First-principles data

We ran PBEsol ΔSCF on r2SCAN+rVV10 geometries on a surface Ta atom (bonded to 5 N, and to N of the adsorbate; 0.4 Å below the adsorbate-free surface's top heavy atom; one of 2 alike) beside intact adsorbed HfCp(NMe2)3 on clean, distorted cubic TaN(100) surface (coverage 0.65 × 10¹⁴ cm⁻²) (remark: its lab check passed, but had no case like this; the thin slab distorts; the surface is metastable, as it has a lower form; the slab is probably too thin, so it may be 0.4 eV off; its calibration, in a metal, may not carry over; a bond of the surface opens) and found that its Ta 4f7/2 core-electron binding energy (CEBE) from EF on a scale anchored to one measured line is 23.65 eV.